Computed values

## amorphous In-Zn oxide (In:Zn = 5:1), In atom (bonded to 6 O; 2.96 Å from the defect) at interstitial H (charge -1; as H on metal; nearest metals In at 1.8 Å, In at 1.9 Å, In at 3.0 Å, In at 3.5 Å and Zn at 3.6 Å)
r2SCAN results
remark: such values missed their lab check, which had only other elements; a learned potential made the glass; usually not the lowest form at this charge
quadrupole coupling constant C_Q of ¹¹⁵In: -232 MHz
η_Q: 0.29